DFT results

formula & symmetry & method & remark & min. optical phonon freq. at Γ (imag. as negative) [1/cm] \\
\hline
InAl4As4Sb & I-4m2 & GFN1-xTB (tight binding) & - & -37.08 \\
potassium sodium niobium oxide KNaNb2O6 & Cm & MACE-MPA-0 (machine-learned potential) & doubtful & 69.16 \\
TaTcIrIn intermetallic & P42/mmc & PET-OMAD-S (machine-learned potential) & - & 91.31 \\
GdCoGe3 & Pmn21 & PET-OMat-S (machine-learned potential) & - & 57.12 \\